amorphous In-Ga oxide (In:Ga = 1:5), O atom (bonded to 3 Ga; 3.18 Å from the defect) at interstitial H (charge -1; as a hydroxyl; nearest metals Ga at 2.4 Å, In at 2.6 Å, Ga at 2.6 Å, Ga at 2.9 Å and In at 3.2 Å) by HSE06 on r2SCAN geometries (remark: such values missed their lab check; a learned potential made the glass; metals trap two of the electrons, and in HSE06 such forms are almost never as stable as charge +1; includes a lasting rearrangement of the glass) → ¹⁷O QCC (C_Q) 6.79 MHz
a-In-Ga-O (cation ratio In:Ga = 2:1), O atom (bonded to 2 In and 1 Ga at 1.81 to 2.28 Å), defect-free, melt-quenched sample 8 by HSE06 on r2SCAN geometries (remark: such values missed their lab check; a learned potential made the glass) → ¹⁷O QCC (C_Q) 5.24 MHz
a-Ga-Zn-O (cation ratio Ga:Zn = 1:1), O atom (bonded to 1 Ga and 3 Zn; 3.68 Å from the defect) at an O vacancy (charge +2; the missing O was bonded to 4 Zn; nearest metals Zn at 2.3 Å, Zn at 2.5 Å, Zn at 2.7 Å, Zn at 2.7 Å and Ga at 3.3 Å) by LAK on r2SCAN geometries (remark: such values missed their lab check; a learned potential made the glass) → ¹⁷O QCC (C_Q) -4.05 MHz
a-Ga-Zn-O (cation ratio Ga:Zn = 5:1), O atom (bonded to 2 Ga and 1 Zn at 1.85 to 1.96 Å), defect-free, melt-quenched sample 4 by HSE06 on r2SCAN geometries (remark: such values missed their lab check; a learned potential made the glass) → ¹⁷O QCC (C_Q) -4.21 MHz
amorphous In-Ga-Zn oxide (In:Ga:Zn = 2:1:2), O atom (bonded to 2 In, 1 Ga and 1 Zn at 1.97 to 2.40 Å), defect-free, quenched sample 5 by DFT-r2SCAN (remark: such values missed their lab check; a learned potential made the glass) → ¹⁷O QCC (C_Q) 2.45 MHz, asymmetry parameter η of the electric field gradient tensor 0.55
a-In–Ga–Zn–O with cation ratio In:Ga:Zn = 5:1:3, O atom (bonded to 2 In, 1 Ga and 1 Zn; to 1 In, 1 Ga and 1 Zn without the defect; 2.15 Å from the defect) at interstitial H (charge -1; as a hydroxyl; nearest metals Zn at 2.6 Å, Zn at 2.6 Å, In at 2.6 Å, In at 2.6 Å and Ga at 2.7 Å) by HSE06 on r2SCAN geometries (remark: such values missed their lab check; a learned potential made the glass; metals trap two of the electrons, and in HSE06 such forms are almost never as stable as charge +1; includes a lasting rearrangement of the glass; the sign means little, as η is near 1) → ¹⁷O QCC (C_Q) -3.01 MHz
amorphous In-Ga-Zn oxide (In:Ga:Zn = 3:1:1), O atom (bonded to 3 In and 1 Ga; 3.00 Å from the defect) at an O vacancy holding one H (charge +1; as H on metal; the missing O was bonded to 3 In; nearest metals In at 2.0 Å, In at 2.1 Å, In at 2.3 Å, Zn at 2.8 Å and Ga at 3.3 Å) by DFT-r2SCAN (remark: such values missed their lab check; a learned potential made the glass; includes a lasting rearrangement of the glass) → ¹⁷O QCC (C_Q) -3.76 MHz, asymmetry parameter η of the electric field gradient tensor 0.40
amorphous In-Ga oxide (In:Ga = 3:1), O atom (bonded to 3 In and 1 Ga; 3.04 Å from the defect) at interstitial H (charge -1; as a hydroxyl; nearest metals Ga at 2.4 Å, In at 2.6 Å, In at 2.7 Å, In at 2.8 Å and In at 2.9 Å) by DFT-r2SCAN (remark: such values missed their lab check; a learned potential made the glass; metals trap two of the electrons, and in HSE06 such forms are almost never as stable as charge +1; includes a lasting rearrangement of the glass) → ¹⁷O QCC (C_Q) -2.74 MHz, asymmetry parameter η of the electric field gradient tensor 0.32
a-In-Zn-O (cation ratio In:Zn = 1:1), O atom (bonded to 1 In and 2 Zn; 3.36 Å from the defect) at an O vacancy (charge 0; the missing O was bonded to 1 In and 2 Zn; nearest metals Zn at 1.4 Å, Zn at 1.7 Å, In at 1.9 Å, Zn at 3.4 Å and Zn at 3.5 Å) by HSE06 on r2SCAN geometries (remark: such values missed their lab check; a learned potential made the glass) → ¹⁷O QCC (C_Q) 4.60 MHz
amorphous In-Ga-Zn oxide (In:Ga:Zn = 3:1:2), O atom (bonded to 4 In; 3.95 Å from the defect) at interstitial H (charge -1; as H on metal; nearest metals Zn at 1.7 Å, In at 1.8 Å, In at 2.8 Å, In at 2.8 Å and Ga at 3.4 Å) by HSE06 on r2SCAN geometries (remark: such values missed their lab check; a learned potential made the glass; usually not the lowest form at this charge) → ¹⁷O QCC (C_Q) 3.77 MHz
amorphous In2O3, O atom (bonded to 4 In; 2.82 Å from the defect) at an O vacancy with one H 2.8 Å away (charge -1; as H on metal; the missing O was bonded to 4 In; the metals nearest to the vacant site are In at 1.8 Å, In at 2.1 Å, In at 2.1 Å, In at 2.6 Å and In at 3.7 Å) by HSE06 on r2SCAN geometries (remark: such values missed their lab check; a learned potential made the glass; it may ionize in a larger cell; metals trap two of the electrons, and in HSE06 such forms are almost never as stable as charge +1) → ¹⁷O QCC (C_Q) 2.01 MHz
a-In-Zn-O (cation ratio In:Zn = 2:1), O atom (bonded to 4 In at 2.08 to 2.32 Å), defect-free, melt-quenched sample 4 by HSE06 on r2SCAN geometries (remark: such values missed their lab check; a learned potential made the glass) → ¹⁷O QCC (C_Q) 3.66 MHz